DFT results

With DFT (r2SCAN), we obtain for orthorhombic Ba2Mg2S3Se in Pmm2 an E_form of -2.0 eV per atom.
Calculations on orthorhombic Al2Ga3InSb6 in Pmm2 with DFT (PBEsol) yield an E_form of -0.1 eV per atom.
Calculations on tetragonal AgMg6Pt in I4/mmm with hybrid DFT (HSE06) yield an E_form of -0.3 eV per atom.
With hybrid DFT (HSE06), we obtain for triclinic AsHg4P7 in P1 an E_form of 0.0 eV per atom.
Calculations on TiAgB in Cmcm with r2SCAN+SOC yield an E_form of -0.5 eV per atom.
Calculations on tetragonal CuMnNNi2 in P4/mmm with DFT (PBEsol) (remark: not the ground state) yield an E_form of -0.1 eV per atom.
With vdW-DF2, we obtain for rhombohedral Ge2LaNbO6 in R3 (remark: doubtful: it relaxed to a cell whose proportions differ from the given one's by over 8%) an E_form of -2.5 eV per atom.
Calculations on La3CSn in Pm-3m with DFT (PBEsol) yield an E_form of -0.5 eV per atom.
Calculations on TaNi5 in C2/m with optB86b-vdW (remark: doubtful: it includes the strain energy of another functional's geometry) yield an E_form of -0.2 eV per atom.
Calculations on orthorhombic Al5N2Sb3 in Imm2 with r2SCAN+D4 (remark: doubtful: it includes the strain energy of another functional's geometry) yield an E_form of -0.4 eV per atom.
Calculations on tetragonal CaCuO2 in P4/mmm with hybrid DFT (HSE06) yield an E_form of -1.7 eV per atom.
Calculations on beta-zirconium monosilicide with DFT (LDA) yield an E_form of -1.0 eV per atom. When ZrSi (FeB type, Pnma) is measured, the formation enthalpy is -37 kcal/mol (298 K).